{"compound": "wurtzite InN", "system": "aluminum interstitial", "method": "r²SCAN", "closest aluminum–nitrogen distance, charge state +3 [Å]": 1.87}
{"compound": "β-Si₃N₄", "system": "aluminum incorporated on the silicon sublattice", "method": "HSE", "closest aluminum–nitrogen distance, charge state 0 [Å]": 1.81, "displacement of Al from the lattice site in charge state 0 [Å]": 0.08, "closest aluminum–nitrogen distance, charge state -1 [Å]": 1.83, "displacement of Al from the lattice site in charge state -1 [Å]": 0.03}
{"compound": "BN", "space_group": "F-43m", "system": "interstitial Al", "method": "HSE", "remark": "the guest may have taken a host atom's site", "closest aluminum–nitrogen distance, charge state +3 [Å]": 1.74, "closest aluminum–nitrogen distance, charge state +1 [Å]": 1.75, "closest aluminum–nitrogen distance, charge state 0 [Å]": 1.77, "closest aluminum–nitrogen distance, charge state -1 [Å]": 1.78}